At the r²SCAN+rVV10 level, CaDyCuTe3 (space group P21/m) shows a DOS effective mass md* of the conduction band of 0.75 m0, an effective density of states in the conduction band at room temperature of 1.6e+19 per cm³, a gap to the next-higher conduction band of 0.38 eV, a hole mass of 0.59 m0, a mh* (DOS) of 1.2 m0 and a valence-band effective DOS at room temperature of 3.3e+19 per cm³.
At the r2SCAN level, orthorhombic Cr5Rh6Cu (space group Immm, no. 71) shows an electric field gradient Vzz at Cu of -0.86 ×10²¹ V/m², an electric field gradient asymmetry η at the copper nucleus of 0.93, a modulus of the copper nuclear quadrupole coupling e²Qq/h of 4.55 MHz and a highest nuclear quadrupole resonance frequency of copper of 2.58 MHz.
At the r2SCAN level, orthorhombic BaTaN2 (space group Cmce, no. 64) shows an electron effective mass m* of 0.84 m0.
At the r²SCAN+rVV10 level, ZrVTe4 (space group P2/m) shows a relative change in magnetic moment per unit volumetric strain, (dM/M)/(dV/V) of 0.32 and a bulk modulus of 30.8 GPa.
According to r2SCAN, TaRuRhPt (space group Pmmm) has a calculated Eg (with SOC) of 0.00 eV.
At the r²SCAN+rVV10 level, triclinic C16H15F6N2P (space group P-1, no. 2) shows an electric field gradient Vzz at P of -0.41 ×10²¹ V/m² and an electric field gradient asymmetry η at the phosphorus nucleus of 0.41.
According to HSE06, Ag3NiPd3O8 (space group C2/m) has a calculated electronic band gap of 0.0 eV.
At the r²SCAN+rVV10 shifted to the HSE06 gap level, CsInSe2 (space group C2/c) shows a refractive index at 589 nm normal to the ab plane of 2.32, a nb(589 nm) of 2.35 and a refractive index at 589 nm for light polarized along a of 2.35.